Formula  Space group  Method  Energy of formation [eV per atom]
orthorhombic MgPdAl  Pnma  r2SCAN  -0.6